Computed values

Crystal  Case  Method  Remark  Length of the new Cl-Hf bond in the product [Å]
am-HfO2 with 6.7 F per nm² of surface  ligand transfer F* + BCl3 → Cl* + BFCl2, which hands Cl to a top Hf atom (originally bonded to 5 F and 1 O), lateral cell area of 1.19 nm²  r2SCAN+rVV10  one patch of a glass that a learned potential made; the surface is metastable, as it has a lower form  2.35